DFT results

Calculations on GeSbF₅ [C2/c, no. 15] with DFT-LDA yield an effective mass of electrons of 0.56 m₀.
Calculations on Pb2SnZnSe4 [Pm] with GGA-PBEsol yield an effective mass of electrons of 0.44 m₀.
Calculations on InAl4Sb3As2 [R3m] with r²SCAN yield an effective mass of electrons of 0.14 m₀.
Calculations on Cs2SrCd2S4 [C2/m] with WC yield an effective mass of electrons of 0.28 m₀.
With r²SCAN, we obtain for In₂Al₅P₃As₄ [R3m, no. 160] an effective mass of electrons of 0.34 m₀.
With GGA-PBEsol, we obtain for RbBrF [I4/mmm] an effective mass of electrons of 1.01 m₀.
Calculations on LaMnNbO₆ [P312, no. 149] with r²SCAN yield an effective mass of electrons of 3.79 m₀.
Calculations on Ge₃Ga₃Sb₃SeS₂ [P31m, no. 157] with r2SCAN+D3(BJ)-ATM yield an effective mass of electrons of 0.23 m₀.
Calculations on MgAgCl₃ [P-31m, no. 162] with r2SCAN+D4+SOC yield an effective mass of electrons of 0.48 m₀.
With r2SCAN+D3(BJ), we obtain for Ca₅OSe₄ [I-4m2, no. 119] an effective mass of electrons of 1.08 m₀.
Calculations on BaAl2S4 [Ama2] with GGA-PBEsol (remark: doubtful) yield an effective mass of electrons of 0.95 m₀.
With r²SCAN, we obtain for CsRbLiRhBr₆ [P3m1, no. 156] (remark: doubtful) an effective mass of electrons of 1.24 m₀.